Simulation summary

HSE06 ΔSCF on r2SCAN+rVV10 geometries predicts that a Hf atom (bonded to 4 Br, and to 2 O of the surface) of intact adsorbed HfBr4 on amorphous HfO2 with 6.7 OH groups/nm² (at a coverage of 0.84/nm²) (remark: its lab check passed, but had no case like this; one small patch, and a learned potential made the glass; less sure for a transition metal in a compound) has a Hf 4f7/2 binding energy shift relative to the substrate peak of 1.16 eV.